Calculated properties

α-Cu3V2O8 (P-1) by r2SCAN+U => free path beyond which half of the heat is carried at 300 K by the Boltzmann equation in r2SCAN+U 5.2 nm, share of the heat-carrying phonons' scattering that is by four-phonon collisions at 300 K by the Boltzmann equation in r2SCAN+U 25.0 %, share of the lattice thermal conductivity in r2SCAN+U at 300 K that is left in grains of 50 nm 81.8 %
F5 Fe1 Na2 (C2/c) by r2SCAN+U => free path beyond which half of the heat is carried at 300 K by the Boltzmann equation in r2SCAN+U 7.9 nm, share of the heat-carrying phonons' scattering that is by four-phonon collisions at 300 K by the Boltzmann equation in r2SCAN+U 24.9 %
Ni1 O3 Ta1 (P-1) by r2SCAN+U => free path beyond which half of the heat is carried at 300 K by the Boltzmann equation in r2SCAN+U 18.9 nm, share of the heat-carrying phonons' scattering that is by four-phonon collisions at 300 K by the Boltzmann equation in r2SCAN+U 10.0 %
Ge1 Ni1 O2 (P1) by r2SCAN+U => free path beyond which half of the heat is carried at 300 K by the Boltzmann equation in r2SCAN+U 21.0 nm, share of the heat-carrying phonons' scattering that is by four-phonon collisions at 300 K by the Boltzmann equation in r2SCAN+U 25.0 %
Cr2 Mg1 O4 (Fd-3m) by r2SCAN+U => free path beyond which half of the heat is carried at 300 K by the Boltzmann equation in r2SCAN+U 249.6 nm, share of the heat-carrying phonons' scattering that is by four-phonon collisions at 300 K by the Boltzmann equation in r2SCAN+U 3.0 %
Ba1 Mn2 O7 Si2 (C2/c) by r2SCAN+U => free path beyond which half of the heat is carried at 300 K by the Boltzmann equation in r2SCAN+U 25.4 nm, share of the heat-carrying phonons' scattering that is by four-phonon collisions at 300 K by the Boltzmann equation in r2SCAN+U 17.4 %
olivine-type CaMnGeO4 by r2SCAN+U => free path beyond which half of the heat is carried at 300 K by the Boltzmann equation in r2SCAN+U 44.3 nm, share of the heat-carrying phonons' scattering that is by four-phonon collisions at 300 K by the Boltzmann equation in r2SCAN+U 5.1 %
tetragonal Sr2NiMoO6 by r2SCAN+U => free path beyond which half of the heat is carried at 300 K by the Boltzmann equation in r2SCAN+U 2.7 nm, share of the heat-carrying phonons' scattering that is by four-phonon collisions at 300 K by the Boltzmann equation in r2SCAN+U 18.7 %
Li4Co3Fe(PO4)4 (Pm) by r2SCAN+U => free path beyond which half of the heat is carried at 300 K by the Boltzmann equation in r2SCAN+U 12.0 nm, share of the heat-carrying phonons' scattering that is by four-phonon collisions at 300 K by the Boltzmann equation in r2SCAN+U 8.4 %
Mn2 O4 Sn1 (P4322) by r2SCAN+U => free path beyond which half of the heat is carried at 300 K by the Boltzmann equation in r2SCAN+U 157.8 nm, share of the heat-carrying phonons' scattering that is by four-phonon collisions in r2SCAN+U at 300 K 4.08 %
Cr1 Er1 O6 Te1 (P-31c) by r2SCAN+U => free path beyond which half of the heat is carried at 300 K by the Boltzmann equation in r2SCAN+U 63.3 nm, share of the heat-carrying phonons' scattering that is by four-phonon collisions at 300 K by the Boltzmann equation in r2SCAN+U 3.6 %
β-CrPO4 (Cmcm) by r2SCAN+U => free path beyond which half of the heat is carried at 300 K by the Boltzmann equation in r2SCAN+U 74.9 nm, share of the heat-carrying phonons' scattering that is by four-phonon collisions at 300 K by the Boltzmann equation in r2SCAN+U 2.9 %